Simulation summary

Within r2SCAN+SOC, ZrZnAg intermetallic (I4mm, #107) is found to have a ΔE_f of -0.13 eV/atom.
ordered Sn2Se1.5S1.5 (P2/m, #10) was studied in vdW-DF-cx, where its N(E) within ~0.4 eV of E_F equals 0.408 states/eV per atom and its mixing enthalpy with respect to R-3m Sn2Se3 and R-3m Sn2S3 equals 7.413 meV per atom.
Within PBEsol, HgZn2Te3 (mercury zinc telluride) (P3m1, #156) (+1.2% shear strain between [1-100] and [11-20]) (remark: without LO-TO splitting) is found to have a highest phonon wavenumber at q = 0 (without LO–TO splitting) of 185 cm-1.
Within SG4, InAl2P2As (I-4m2, #119) (remark: doubtful) is found to have an electron effective mass m* of 0.32 mₑ.